Q: What does r2SCAN+rVV10 give for NiIrCo2 [F222, orthorhombic]?
A: The volume is 11.7 A^3/atom.

Task: estimate the PET-MAD-S 1.6 (machine-learned potential) result for ordered Sn0.875Ge0.125 [Cm, monoclinic].
Answer: volume 33.9 A^3/atom